DFT results

With PET-OMAD-S+D3(BJ) (machine-learned potential), we obtain for a 2D sheet of monoclinic Sn₂GeSe₆ in C2/m, monoclinic (number of layers: 1) an energy of cleavage of 0.59 J/m2. Calculations on a lithium substitutional on cadmium (Li_Cd) (site 1 of 2) in trigonal MgCd₂ZnO₄ in P3m1, trigonal (1 out of 8) with HSE06 hybrid DFT (remark: doubtful: differences from other cells or methods may come from unequal k-meshes, smearings or other settings) yield a M_tot per cell of 0.000 μB and a largest local spin magnetic moment μ_spin of 0.109 μB. Calculations on the (0001) surface of W4Re in R-3m (13.6 Å film) with DFT (PBE) yield a DOS within ~0.2 eV of EF of 0.551 states/eV per atom. Calculations on the (111) surface of L12 TiZn3 in Pm-3m (4.5 Å film) with optB86b-vdW (remark: doubtful) yield a DOS within ~0.2 eV of EF of 0.673 states/eV per atom. With DFT (PBE), we obtain for the (010) surface plane of orthorhombic ordered Hf₀.₅Zr₀.₅O₂ in Cmmm, orthorhombic (10.4 Å thick) a surface energy of 1.07 J/m2. With r2SCAN meta-GGA, we obtain for a sheet of Zr2Se3S in Cm (1 layer) (remark: doubtful) a CBM depth below vacuum of 5.27 eV. Calculations on an oxygen substitutional on nitrogen (O_N) (site 1 of 2) in trigonal Ga₂NP in P3m1, trigonal (1 out of 8) with r2SCAN meta-GGA yield a substitution energy of -1.58 eV. Calculations on the (110) surface plane of tetragonal ordered In₀.₅Al₀.₅Sb in I4̄2d, tetragonal (4.5 Å thick) with revPBE+D3(BJ) (remark: doubtful: it includes the strain energy of another functional's geometry) yield a surface energy of 0.67 J/m2. With PET-OMAD-S (machine-learned potential), we obtain for a bismuth substitutional on selenium (Bi_Se) in monoclinic Ge₄SSeTe₂ in Pm, monoclinic (1 out of 4) a substitution energy of 1.06 eV. With r2SCAN meta-GGA, we obtain for the (001) surface plane of alpha-cristobalite SiO₂ (8.9 Å thick) a surface energy of 2.22 J/m2. As measured, SiO2 (amorphous) has a mean surface energy of 0.26 J/m² (siloxane (Si-O-Si) surface). Calculations on the (101̄1) surface plane of rhombohedral Ag₄Al in R3̄m, rhombohedral (5.0 Å thick) with r2SCAN meta-GGA yield a DOS within ~0.2 eV of EF of 0.294 states/eV per atom. Calculations on W4Se5Te3 in P3m1 with PBE+D3(BJ) yield a GH of 44.27 GPa, an isotropic Young's modulus in the Voigt–Reuss–Hill (VRH) scheme of 104.8 GPa, a second-order elastic constant C11 of 181.0 GPa and a second-order elastic constant C12 of 30.43 GPa. With r2SCAN meta-GGA, we obtain for a niobium substitutional on molybdenum (Nb_Mo) in hexagonal WMo₂C₃ in P6̄m2, hexagonal (12.5% Nb-doped) a DOS within ~0.4 eV of EF of 0.235 states/eV per atom. Calculations on the (010) surface of InGaN2 in Cm (6.7 Å film) with PW91 (remark: doubtful: it includes the strain energy of another functional's geometry) yield a surface energy of 1.39 J/m2. With SevenNet-0 (machine-learned potential), we obtain for orthorhombic Cs₂PbCdBr₅Cl in Pmmm, orthorhombic a highest Γ-point phonon frequency of the simulation cell of 159.5 cm-1. Calculations on monoclinic InGa₂Al₃Sb₆ in C2, monoclinic with PET-OMat-S+D3(BJ) (machine-learned potential) yield a GH of 26.37 GPa, an isotropic Young's modulus in the Voigt–Reuss–Hill (VRH) scheme of 67.45 GPa, a highest Γ-point phonon frequency of the simulation cell of 321.5 cm-1, a formation energy referenced to the P4̄m2 phases of GaAlSb₂ and InAlSb₂ of 1.171 meV atom⁻¹, a Voigt-Reuss-Hill Poisson ratio ν_VRH of 0.279 and a theoretical Vickers hardness (Hv, empirical model) of 3.982 GPa. Calculations on a sheet of 2H-WTe2 in P63/mmc (3 layers) with SCAN yield a calculated minimum direct energy gap of 1.110 eV. With DFT (PBEsol), we obtain for a 2D sheet of PbSiCTe a lattice parameter a of 3.807 angstrom and a geometric thickness (center to center of the outermost atoms) of 4.186 angstrom. Calculations on a 2D sheet of MnPTe₃ with DFT (PBEsol) yield a DOS within ~0.4 eV of EF of 0.462 states/eV per atom, a near-EF spin polarization of 34.41 % and a largest local spin magnetic moment μ_spin of 3.879 μB. Calculations on triclinic W₂TiMoSi₈ in P1̄, triclinic with DFT (PBEsol) yield a DOS within ~0.4 eV of EF of 0.287 states/eV per atom. With DFT (PBEsol), we obtain for a neutral boron vacancy (V_B) (site 3 of 3) in orthorhombic MgAl₃B₈ in Pmmm, orthorhombic (48-atom simulation cell) a DOS within ~0.4 eV of EF of 0.162 states/eV per atom. With r2SCAN0, we obtain for hexagonal InGaSSe in P6̄m2, hexagonal a calculated max. energy gap near EF of 2.612 eV and a calculated HOMO-LUMO gap of 2.612 eV. Calculations on a film with its surfaces parallel to the (110) planes of InPbTe₂ (~13 Å thick ({100} of the parent cubic lattice), outermost Pb replaced by Sr) with DFT (PBE) (remark: doubtful) yield a DOS within ~0.2 eV of EF of 0.312 states/eV per atom. With r2SCAN meta-GGA, we obtain for a film with its surfaces parallel to the (100) planes of NbMnGe₄ (~8 Å thick ({001} of the parent tetragonal lattice), outermost Ge replaced by Pb) a DOS within ~0.2 eV of EF of 0.730 states/eV per atom, a near-EF spin polarization of -22.48 % and a largest local spin magnetic moment μ_spin of 3.379 μB. Calculations on the (112̄0) surface plane of trigonal GaAl₂Sb₃ in P3m1, trigonal (6.5 Å thick) with SCAN yield a CBM depth below vacuum of 4.82 eV. With DFT (PBE), we obtain for a 2D sheet of Sn₃H (Cl substituted for the outermost H atoms) an electron work function of 6.18 eV. With r2SCAN meta-GGA, we obtain for the (100) surface of NbWGe2Si2 in C2/m (4.1 Å film) an electron work function of 4.50 eV. With DFT (PBE), we obtain for the (010) surface plane of orthorhombic GeSc₂Se₂Te₂ in Imm2, orthorhombic (8.5 Å thick) an ionisation energy of 4.71 eV. With DFT (PBEsol), we obtain for the (112̄0) surface plane of monoclinic ordered Ga₀.₄Al₀.₆As in Cm, monoclinic (8.0 Å thick) a CBM depth below vacuum of 4.25 eV. Calculations on the (110) surface plane of zinc-blende GaN in F4̄3m, cubic (6.4 Å thick) with PET-OMAD-S (machine-learned potential) yield a surface energy of 1.86 J/m2. Calculations on a film with its surfaces parallel to the (111) planes of Cu (≈10 Å thick, Cu → Pd substitution at the outermost Cu sites) with revPBE yield an electron work function of 5.03 eV. With DFT (PBEsol), we obtain for a film with its surfaces parallel to the (112̄0) planes of NiAs (thickness: approx. 7 Å) an electron work function of 4.97 eV.